First-principles data

With r2SCAN, we obtain for Sc₂Rh₂Al (Immm) a nearest neighbours (Rh–Al) of 2.49 Å and a nearest neighbours (Sc–Rh) of 2.74 Å. Calculations on zirconium tritelluride (Cmcm) with r2SCAN+rVV10 yield a nearest neighbours (Te–Te) of 2.82 Å and a nearest neighbours (Zr–Te) of 2.96 Å. Calculations on K₂Cr₂GeS₆ (C2/m) with r2SCAN yield a nearest neighbours (Cr–S) of 2.42 Å, a nearest neighbours (Ge–S) of 2.42 Å and a nearest neighbours (K–S) of 3.15 Å. Calculations on Ta₃Mn₈Zn (P3m1) with r2SCAN yield a nearest neighbours (Mn–Mn) of 2.39 Å, a nearest neighbours (Mn–Zn) of 2.81 Å, a nearest neighbours (Ta–Mn) of 2.84 Å and a nearest neighbours (Ta–Ta) of 2.84 Å. Calculations on CsK2MnCl5 (I4/mcm) with r2SCAN+U+rVV10 yield a nearest neighbours (Mn–Cl) of 2.35 Å, a nearest neighbours (K–Cl) of 3.08 Å and a nearest neighbours (Cs–Cl) of 3.57 Å. Calculations on Sr2RuRh3Si4 (P-4m2) with r2SCAN yield a nearest neighbours (Rh–Si) of 2.36 Å, a nearest neighbours (Ru–Si) of 2.36 Å and a nearest neighbours (Sr–Si) of 3.28 Å. With r2SCAN+rVV10, we obtain for C16H16N6O8 (C2) a nearest neighbours (H–O) of 0.98 Å, a nearest neighbours (H–N) of 1.03 Å, a nearest neighbours (C–H) of 1.08 Å, a nearest neighbours (O–N) of 1.23 Å and a nearest neighbours (C–N) of 1.33 Å. With r2SCAN, we obtain for calcium metastannate (Imma) a nearest neighbours (Sn–O) of 2.05 Å and a nearest neighbours (Ca–O) of 2.31 Å. With r2SCAN, we obtain for LiBiSeS (R3m) a nearest neighbours (Li–S) of 2.71 Å, a nearest neighbours (Bi–S) of 2.86 Å and a nearest neighbours (Li–Se) of 2.89 Å. Calculations on Co2Ni13 (P-1) with r2SCAN yield a nearest neighbours (Co–Co) of 2.41 Å, a nearest neighbours (Co–Ni) of 2.45 Å and a nearest neighbours (Ni–Ni) of 2.45 Å. Calculations on C₃₀H₃₄O₂ (P1̄) with r2SCAN+rVV10 yield a nearest neighbours (C–H) of 1.09 Å, a nearest neighbours (C–O) of 1.22 Å and a nearest neighbours (C–C) of 1.39 Å. With r2SCAN+rVV10, we obtain for K₂PbZnCl₆ (R3̄) a nearest neighbours (Zn–Cl) of 2.46 Å, a nearest neighbours (Pb–Cl) of 2.85 Å and a nearest neighbours (K–Cl) of 3.10 Å.